Computed values

Task: estimate the r2SCAN meta-GGA result for Sr2HfPt4Ga3 in P-4m2.
Answer: volume 20.4 Å³/atom